First-principles data

Compound & Symmetry & System & Theory & Remark & Result \\
\hline
Co4 Ir1 (1 0 1) surface & I4/mmm, tetragonal & 7.6 Å thick film & PET-OMat-S (machine-learned potential) & - & surface energy γ 2.39 J/m^2 \\
Cd3 Hg3 S5 Te1 & Cm, monoclinic & neutral Te-on-S antisite defect (site 3 of 3), vs. pure elements, 36 atoms/cell & HSE & doubtful: it includes the strain energy of another functional's geometry & formation energy E$_{f}$ 0.50 eV \\
Al3 Pt1 Ti2 & Imma, orthorhombic & - & WC & - & DOS near E$_{F}$ (about ±0.4 eV) 0.636 states/eV per atom \\
Ga3AlSb4 & C2221 & neutral Ga vacancy (site 2 of 2), 32-atom cell & r²SCAN & - & average outward displacement of the defect's nearest neighbors -0.255 Å; maximum displacement of a host atom from its unrelaxed position 0.276 Å \\
Nb1 Ta4 Te4 & I4/m, tetragonal & - & GGA-PBEsol & - & DOS near E$_{F}$ (about ±0.4 eV) 0.593 states/eV per atom; arithmetic mean of the Voigt and Reuss shear moduli 40.84 GPa; Hill-averaged Young's modulus 108.0 GPa; elastic stiffness coefficient c$_{11}$ 145.8 GPa; elastic stiffness coefficient c$_{12}$ 99.32 GPa; elastic stiffness coefficient c$_{13}$ 81.23 GPa \\
Cs2 I4 Te1 (1 0 1) surface & I4/mmm, tetragonal & 12.9 Å thick film & r²SCAN & - & valence band maximum below the vacuum level 5.17 eV \\
Ge5 Si5 Sn6 & P3m1, trigonal & Sb on the Ge site (site 3 of 5), substituted fraction x = 1/15 & r²SCAN & - & substitution energy E$_{sub}$ 0.62 eV \\
Ca2 Pd3 (1 1 0) surface & Cmce, orthorhombic & 4.7 Å thick film & r²SCAN+rVV10 & - & surface energy γ 1.35 J/m^2 \\
Ta4BiS7 & C2/m & close pair & HSE12s & - & DOS near E$_{F}$ (about ±0.4 eV) 0.425 states/eV per atom \\
As1 Ti1 Zr1 & - & (100)-oriented film, approx. thickness 8 Å, Sc instead of the outermost Ti & GGA-PBEsol & - & magnetization M 0.08 Bohr magnetons per atom \\
Co2 Nb1 Sc1 (1 1 0) surface & P4/mmm, tetragonal & 8.6 Å thick film & LDA & - & magnetization M 0.00 Bohr magnetons per atom \\
kagome KV$_{3}$Sb$_{5}$ & - & neutral Sb vacancy defect (6-fold site), vs. pure elements, 27 atoms/cell & optB88-vdW & doubtful: it includes the strain energy of another functional's geometry & formation energy E$_{f}$ 3.00 eV \\
EuZn2SiGe & Cmcm & - & GGA-PBEsol & - & magnetization M 1.38 Bohr magnetons per atom \\
Ba2 Rh1 (1 0 1) surface & P4$_{2}$/mnm, tetragonal & 7.7 Å thick film & LDA & - & DOS near E$_{F}$ (about ±0.2 eV) 0.947 states/eV per atom \\
Al1 Ga3 Sr2 & P-6m2, hexagonal & neutral Al vacancy defect, vs. pure elements, 24 atoms/cell & GGA-PBEsol & - & formation energy E$_{f}$ 1.17 eV \\
Mn1 Pt2 Zn8 (0 0 1) surface & Immm, orthorhombic & 10.5 Å thick film & SOGGA & not the ground state & workfunction 4.41 eV \\
Ba3Ta2CrO9 & P-3m1 & - & r²SCAN & - & DOS near E$_{F}$ (about ±0.4 eV) 0.143 states/eV per atom; DOS spin polarization near E$_{F}$ -64.96 %; maximum local spin moment 2.316 μB \\
In2Ga2BAs5 & I-4m2 & - & HSE & - & computed direct gap E$_{g}$,dir 0.597 eV; hole effective mass (harmonic mean over directions) 0.111 m_0 \\
Fe6 Si6 Y1 & P6/mmm, hexagonal & - & GGA-PBEsol & - & DOS near E$_{F}$ (about ±0.4 eV) 0.791 states/eV per atom; DOS spin polarization near E$_{F}$ -48.62 %; maximum local spin moment 1.177 μB \\
Al3 Ga2 P8 Sc3 & Cmm2, orthorhombic & neutral Sc vacancy defect (site 2 of 2), 32-atom simulation cell & r²SCAN & doubtful: the cell, or its vacuum, may be too small for this result & average outward displacement of the defect's nearest neighbors 0.311 Å; maximum displacement of a host atom from its unrelaxed position 0.740 Å \\
In4P3Sb & P1 & Sn substituting for In (site 1 of 8), 1 in 16 & GGA-PBEsol & doubtful & cell spin magnetic moment 0.340 μB; maximum local spin moment 0.050 μB \\
Sb11 Sn1 & P3m1, trigonal & Bi on the Sn site, substituted fraction x = 1/4 & mBEEF & - & DOS near E$_{F}$ (about ±0.4 eV) 0.242 states/eV per atom \\
Au4 In5 Sn3 & I-42m, tetragonal & - & HSE & - & DOS near E$_{F}$ (about ±0.4 eV) 0.292 states/eV per atom \\
Ag1 Ca1 In1 Y1 & F-43m, cubic & neutral Ag vacancy defect, vs. pure elements, 32 atoms/cell & optB86b-vdW & doubtful: it includes the strain energy of another functional's geometry & formation energy E$_{f}$ 1.23 eV \\